DFT results

At the DFT (r2SCAN) level, Ag₂Mn₃S₆ [C2/m, no. 12] shows a shear modulus of 18.5 GPa, a Young's modulus of 49.3 GPa, a Poisson ratio of 0.33, a density of 4.60 g/cm³, a hydrostatic bulk modulus of 41.3 GPa and a universal anisotropy index of 5.1. According to DFT (r2SCAN), HgZnP₂O₇ [C2, no. 5] has a volume of 11.7 Å³ per atom. At the DFT (r2SCAN) level, CeFe₃B₂ [Cmmm, no. 65] shows a mean Bader basin volume (Ce) of 17.3 Å³, a mean Bader basin volume (Fe) of 11.0 Å³ and a mean Bader basin volume (B) of 9.4 Å³. At the DFT (r2SCAN) level, Ba₂SrO₃ [P3̄m1, no. 164] shows a gap slope with pressure of -36.9 meV/GPa, a calculated gap slope with log volume of 2.97 eV, a calculated least direct gap slope with log volume of 2.97 eV and a hydrostatic bulk modulus of 80.5 GPa. At the r2SCAN+rVV10 level, YTe₂ [Immm, no. 71] shows a field gradient Vzz (Y) of -0.83 ×10²¹ V/m² and a field gradient's asymmetry (Y) of 0.64. At the DFT (r2SCAN) level, Pt₂RhGa [P4/mmm, no. 123] shows a nearest neighbours (Pt–Pt) of 2.71 Å and a nearest neighbours (Rh–Ga) of 2.71 Å. At the r2SCAN+rVV10 level, Ba2AuTeSe5 [Cmc21] shows a mean Bader basin volume (Ba) of 26.3 Å³, a mean Bader basin volume (Au) of 26.4 Å³, a mean Bader basin volume (Te) of 23.8 Å³ and a mean Bader basin volume (Se) of 31.2 Å³. According to r2SCAN+rVV10, BaZnS₂ [Pnma, no. 62] has a volume of 24.4 Å³ per atom.